Calculated properties

MS0 predicts that rhombohedral strontium bismuth sulfide SrBi$_{2}$S$_{4}$ (space group R3m) (R3m ordering, 10% unlike pairs) (remark: doubtful: it includes the strain energy of another functional's geometry) has an energy relative to the R-3m order with 40% unlike pairs of 128.1 meV/atom.